[LAK on r²SCAN geometries] InGaZnO4 in a low-density amorphous state at 5.24 g/cm³, O atom (bonded to 1 In and 2 Ga; 3.26 Å from the defect) at interstitial H (charge -1; as a hydroxyl; nearest metals Ga at 2.4 Å, Zn at 2.5 Å, Zn at 2.5 Å, In at 2.6 Å and In at 3.1 Å) (remark: such values missed their lab check; a learned potential made the glass; metals trap two of the electrons, and in HSE06 such forms are almost never as stable as charge +1; includes a lasting rearrangement of the glass): ¹⁷O quadrupolar coupling constant C_Q = 5.17 MHz